Simulation summary

formula, space group, case, method, calculated bandgap [eV], measured
orthorhombic Cd5SSe4(100) surface, "Immm, no. 71", slab thickness = 7.9 Å, LDA, 0.00, -
cubic nickel boride (Ni2B), "Fm-3m, no. 225", -, OFR2, 0.00, "Ni2B (I4/mcm): band gap 0 eV (metallic, no gap)"
Ce4B3C5, Pmm2, -, GGA-PBEsol, 0.00, -
monoclinic AlIn4As2Sb3, "Cm, no. 8", -, HSE, 0.49, -